HfO2 (polar orthorhombic Pca2₁) doped with Sc on 6.25% of the cation sublattice and charge-balanced by vacancies on 1.56% of O sites, (001) layer strained biaxially by +2%, random alloy modelled by a single Hf30Sc2O63 SQS, no domain walls, long axis as 1 and polarization direction as 3, fluorite taken as the nonpolar reference by LDA (remark: not checked against measurements) => elastic constant C44 86 GPa, elastic constant C55 80 GPa, elastic constant C66 113 GPa
cation-codoped polar orthorhombic HfO2 containing La (3.12% of cation sites) and Nb (3.12% of cation sites), unstressed, one Hf30LaNbO64 special quasi-random structure, single-domain, long axis labelled 1, positive 3 along the polarization relative to the fluorite parent phase by PBEsol (remark: not checked against measurements) => elastic constant C44 88 GPa, elastic constant C55 87 GPa, elastic constant C66 127 GPa
polar orthorhombic (space group No. 29) HfO2 with Sn on 6.25% of cation sites and uncompensated V_O on 3.12% of the O sublattice, unstressed, one Hf30Sn2O62 special quasi-random structure, single-domain, long axis labelled 1, positive 3 along the polarization relative to the fluorite parent phase by r²SCAN+rVV10 (remark: not checked against measurements) => elastic constant C44 89 GPa, elastic constant C55 90 GPa, elastic constant C66 117 GPa
Al,F-codoped polar orthorhombic ZrO2 (Pca2₁) with Al on 12.5% of cation sites and F on 6.25% of anion sites, unstressed, one Zr28Al4O60F4 special quasi-random structure, single-domain, long axis labelled 1, positive 3 along the polarization relative to the fluorite parent phase by LDA (remark: not checked against measurements; the polar phase is strongly distorted; a more distorted form of the stress-free polar phase is lower) => elastic constant C44 71 GPa, elastic constant C55 44 GPa, elastic constant C66 83 GPa